Simulation summary

* BCdF5 (No. 15): r²SCAN mh* along c 1.1 mₑ, hole effective mass along a* 1.6 mₑ, hole effective mass along [010] 13 mₑ
* F5KRh (No. 74): r²SCAN effective hole mass parallel to a 2.8 mₑ, hole effective mass along [010] 24 mₑ